HISS gives the Li_Ga–Mg_Ga center in wurtzite gallium nitride (overall spin moment 1 μB when the defect charge is 0, 2 μB when it is -1, metastable arrangement when it is 0) (remark: may be a broken-symmetry spin state; such values missed their lab check) a reorganisation energy λ for q = 0, starting at the q = -1 equilibrium geometry of 0.76 eV, a HR factor, q = 0, starting at the q = -1 geometry of 18, an accepting-mode phonon energy ħΩ for charge state 0, along the 0/-1 configuration coordinate of 36 meV, a reorganisation energy λ for q = -1, starting at the q = 0 equilibrium geometry of 0.90 eV, a HR factor, q = -1, starting at the q = 0 geometry of 19 and an accepting-mode phonon energy ħΩ for charge state -1, along the 0/-1 configuration coordinate of 45 meV.
DFT (r2SCAN) gives the La_Al–Va_O center in α-alumina (total magnetic moment 1 μB for q = -1 and 0 μB for q = -2) (remark: the spin is unsure; a lower electronic state was found; one charge would lose its carrier to a band; such values missed their lab check) a reorganisation energy λ for q = -1, starting at the q = -2 equilibrium geometry of 1.14 eV, a HR factor, q = -1, starting at the q = -2 geometry of 18, an accepting-mode phonon energy ħΩ for charge state -1, along the -1/-2 configuration coordinate of 50 meV, a reorganisation energy λ for q = -2, starting at the q = -1 equilibrium geometry of 1.05 eV, a HR factor, q = -2, starting at the q = -1 geometry of 17 and an accepting-mode phonon energy ħΩ for charge state -2, along the -1/-2 configuration coordinate of 47 meV.
DD-r2SCAN gives the In_Si–Pt_Si center in silicon-I (total magnetic moment 1 μB for q = 0 and 0 μB for q = -1) (remark: such values missed their lab check) a reorganisation energy λ for q = 0, starting at the q = -1 equilibrium geometry of 0.15 eV, a HR factor, q = 0, starting at the q = -1 geometry of 11, an accepting-mode phonon energy ħΩ for charge state 0, along the 0/-1 configuration coordinate of 13 meV, a reorganisation energy λ for q = -1, starting at the q = 0 equilibrium geometry of 0.17 eV, a HR factor, q = -1, starting at the q = 0 geometry of 12 and an accepting-mode phonon energy ħΩ for charge state -1, along the 0/-1 configuration coordinate of 13 meV.
DD-r2SCAN predicts that the Mg_C–Va_C center in carbon in No. 227 (total magnetic moment 1 μB for q = +1 and 0 μB for q = 0) (remark: the spin is unsure; may be a broken-symmetry spin state; such values missed their lab check) has a reorganisation energy λ for q = +1, starting at the q = 0 equilibrium geometry of 0.13 eV, a HR factor, q = +1, starting at the q = 0 geometry of 1.4, an accepting-mode phonon energy ħΩ for charge state +1, along the +1/0 configuration coordinate of 92 meV, a reorganisation energy λ for q = 0, starting at the q = +1 equilibrium geometry of 0.13 eV, a HR factor, q = 0, starting at the q = +1 geometry of 1.4 and an accepting-mode phonon energy ħΩ for charge state 0, along the +1/0 configuration coordinate of 95 meV.
DFT (r2SCAN) gives Hf on Si's site next to interstitial Na in α-quartz SiO2 in P3221 (net spin 1 μB at charge 0 and 0 μB at charge -1) (remark: one charge is never the lowest (negative U); such values missed their lab check) a reorganisation energy λ for q = 0, starting at the q = -1 equilibrium geometry of 2.82 eV.
hybrid DFT (HSE06) gives Hf on In's site next to interstitial F in InGaZnO4 in P2/m (with its cations ordered, on the In site with 6 O neighbours at a mean 2.19 Å, net spin 1 μB at charge +1 and 0 μB at charge 0, in a metastable form at charge +1) (remark: from an extrapolated curve; such values missed their lab check) a reorganisation energy λ for q = +1, starting at the q = 0 equilibrium geometry of 0.84 eV and a HR factor, q = +1, starting at the q = 0 geometry of 39.
DD-r2SCAN predicts that the C_Si–Ti_Si center in β-silicon nitride (overall spin moment 0 μB when the defect charge is 0, 1 μB when it is -1, metastable arrangement when it is 0) (remark: such values missed their lab check) has a reorganisation energy λ for q = 0, starting at the q = -1 equilibrium geometry of 0.74 eV, a HR factor, q = 0, starting at the q = -1 geometry of 9.4, an accepting-mode phonon energy ħΩ for charge state 0, along the 0/-1 configuration coordinate of 69 meV, a reorganisation energy λ for q = -1, starting at the q = 0 equilibrium geometry of 0.76 eV, a HR factor, q = -1, starting at the q = 0 geometry of 9.8 and an accepting-mode phonon energy ħΩ for charge state -1, along the 0/-1 configuration coordinate of 67 meV.
HISS predicts that Cu on Zn's site in wurtzite ZnO in P63mc (net spin 2 μB at charge +1 and 1 μB at charge 0) (remark: from an extrapolated curve; such values missed their lab check) has a reorganisation energy λ for q = +1, starting at the q = 0 equilibrium geometry of 0.76 eV and a HR factor, q = +1, starting at the q = 0 geometry of 15.